Simulation summary

PET-OMat-S (machine-learned potential) run on Na3Ag3Sb2 in R-3m finished: G_Hill = 8.04 GPa, Young's modulus (Voigt–Reuss–Hill average) = 21.90 GPa, single-crystal elastic constant C11 = 47.85 GPa, single-crystal elastic constant C12 = 18.66 GPa, single-crystal elastic constant C13 = 16.73 GPa, single-crystal elastic constant C33 = 40.37 GPa